formula  space group  system  functional  remark  result
Pd5Au  C2/m  (010) surface, 16.6 Å film  DFT-r2SCAN  -  calculated band gap 0.00 eV
trigonal Ca3Bi2Sb  P-31m, No. 162  -  r2SCAN+D3(BJ)-ATM  -  calculated gap between filled and empty levels 0.000 eV
orthorhombic CdHg3ZnTe5  Imm2, No. 44  -  DFT-r2SCAN  doubtful: the gap is so narrow that the bands may be crossed or inverted  calculated smallest direct gap 0.128 eV
LaCuIn  P31m  Pb substituting for In, 1 in 9  r2SCAN+SOC  -  density of states within about 0.4 eV of the Fermi level 0.595 states/eV per atom
tetragonal AgLiCdSiSe4  I-4, No. 82  -  MGGAC  -  mean electron mass 0.24 electron masses
tetragonal PdCr2Te4  I4_1/amd, No. 141  neutral Pd on the Te site, 28-atom supercell  DFT-r2SCAN  -  density of states within about 0.4 eV of the Fermi level 0.561 states/eV per atom; spin polarisation near the Fermi level 1.15 %; net spin moment of the cell 23.36 μB; largest spin moment on one atom 3.284 μB
tetragonal MgTi2Pt2  P4/mbm, No. 127  -  MACE-MPA-0 (machine-learned potential)  -  shear modulus (Hill average) 38.41 GPa; Young's modulus (Hill average) 105.6 GPa; elastic constant C11 182.0 GPa; elastic constant C12 128.8 GPa; elastic constant C13 125.5 GPa; elastic constant C33 152.3 GPa
rhombohedral scandium sesquitelluride (10-11)  R-3c, No. 167  8.9 Å thin film  DFT-HSE06  -  calculated band gap 1.71 eV
tetragonal Na2TiGeO5  P4/nmm, No. 129  Sb at the Ge position, 1 in every 4 substituted  LDA+U  -  net spin moment of the cell 1 μB; largest spin moment on one atom 0.236 μB
orthorhombic Fe3PtPd2  Pmmm, No. 47  -  PET-OMat-S (machine-learned potential)  -  bulk modulus 80 GPa
layered LiRhO2  R-3m, No. 166  neutral Rh on the Li site, 28-atom supercell  DFT-PBEsol  -  net spin moment of the cell 2 μB; largest spin moment on one atom 1.036 μB
hexagonal Sc3Ir2In3 (10-10)  P-62m, No. 189  12.8 Å thin film  HISS  -  calculated band gap 0.00 eV